Computed values

## Rb2KGaSb2 (Ibam)
r2SCAN+rVV10 results
hole eff. mass (c direction): 1.2 m₀
b-axis hole effective mass: 1.6 m₀
hole effective mass along the a axis: 2.1 m₀

## Pb₂Zr₃S₈ (C2/m)
r2SCAN+rVV10 results
bulk modulus: 57 GPa